Task: estimate the HSE06 result for Hf_{V} in Zn₃V₂O₈ (zinc orthovanadate) (space group Cmce, orthorhombic) (substituted fraction x = 1/4) (remark: doubtful).
Answer: net spin moment of the cell 0.000 μB and largest spin moment on one atom 0.122 μB